Within r²SCAN, the (10-10) face of hexagonal Sc2TiZn6 (space group P6/mmm, hexagonal) (6.4 Å film) is found to have a near-Fermi-level density of states (DOS, window half-width ≈ 0.2 eV) of 0.569 states/eV per atom and a maximum local spin moment of 1.369 Bohr magnetons.
Within r²SCAN, the (001) face of monoclinic Ru2Si (space group C2/m, monoclinic) (21.7 Å film) is found to have a near-Fermi-level density of states (DOS, window half-width ≈ 0.2 eV) of 0.643 states/eV per atom.
The (110) face of tetragonal RhCo3 (space group P4/mmm, tetragonal) (7.2 Å film) was studied in r²SCAN, where its vacuum work function equals 4.52 eV.
monoclinic Ir6CoNi (space group C2/m, monoclinic) was studied in r²SCAN, where its near-Fermi-level density of states (DOS, window half-width ≈ 0.4 eV) equals 0.929 states/eV per atom, its spin polarisation near the Fermi level equals -17.05 % and its maximum local spin moment equals 2.001 Bohr magnetons.
Within PBEsol, triclinic Ca3RhZn3 (space group P-1, triclinic) is found to have an a of 4.130 Å, a lattice constant b of 5.736 Å and a unit-cell edge length c of 14.54 Å.
monoclinic Sc4FeGa (space group C2/c, monoclinic) was studied in PBEsol, where its cell volume per atom equals 19.8 Å³/atom.
Within MACE-MPA-0 (machine-learned potential), trigonal CoCu3In6 (space group P3m1, trigonal) is found to have a cell volume per atom of 19.4 Å³/atom.
Within r²SCAN, the (101) face of tetragonal RhNi4 (space group I4/mmm, tetragonal) (10.0 Å film) is found to have a near-Fermi-level density of states (DOS, window half-width ≈ 0.2 eV) of 1.027 states/eV per atom, a spin polarisation near the Fermi level of -63.07 % and a maximum local spin moment of 0.964 Bohr magnetons.
Within PBEsol, cubic MoAl (space group Fd-3m, cubic) (remark: doubtful: the average over energy may be far from the value at the Fermi level itself, and can even change the other way) is found to have a near-Fermi-level density of states (DOS, window half-width ≈ 0.4 eV) of 0.357 states/eV per atom.
Within HSE06, a (110) film of MgScRhPd (about 11 Å thick, with Li for the outermost Mg) is found to have a calculated band gap Eg of 0.00 eV.
Sb substituting for Te in CsRbHgTe (space group F-43m) (1 in 8) was studied in AM05, where its cell spin magnetic moment equals 0.999 Bohr magnetons.
Within MS-B86bl, a neutral Hg monovacancy (V_Hg) (site 1 of 2) in trigonal CdHgZnSe3 (space group P3m1, trigonal) (36-atom cell, from the pure elements) (remark: doubtful: it includes the strain energy of another functional's geometry) is found to have a defect formation enthalpy ΔHf of 1.87 eV.
Within LDA, the (10-10) face of hexagonal Sc3NiAl3Si2 (space group P-62m, hexagonal) (17.0 Å film) (remark: doubtful: it includes the strain energy of another functional's geometry) is found to have a surface energy of 1.65 J/m^2.
Within WC, trigonal Fe9AlGa2 (space group P-3m1, trigonal) is found to have a magnetization M of 1.72 μB per atom.
Within PBEsol, monoclinic ordered Ga2Si0.75Ge0.25O (space group C2, monoclinic) is found to have a calculated band gap Eg of 0.00 eV.
Within LDA+SOC, a film, in (0001) orientation, of CaY3 (about 11 Å thick ({0001} on the underlying hexagonal axes), with La for the outermost Ca) is found to have a vacuum work function of 3.51 eV.